According to LDA, Cu5In in C2/m (-3% equibiaxial strain in (001)) (remark: doubtful: it relaxed to a cell whose proportions differ from the given one's by over 8%) has a DOS within ~0.2 eV of EF of 0.270 states/eV per atom, a ΔE vs. the undeformed cell of 22.30 meV/atom and an average in-plane normal stress (+ tensile, − compressive) of -8.950 GPa. At the vdW-DF-cx level, BaGeAs2O8 in C2/m shows an average volume per atom of 14.0 Å³/atom. According to r2SCAN, Ir3NiSi2 in P-4m2 has a formation energy from the elements of -0.54 eV atom⁻¹. According to HSE06, As2Na4Zn in R-3m (-2.4% (0001) biaxial strain, out-of-plane dimension fixed) has an average nearest-neighbor distance ⟨dNN⟩ of 2.675 Å, a shortest As–neighbor distance in the first coordination shell of 2.295 Å and a maximum first-shell bond length around arsenic of 2.295 Å.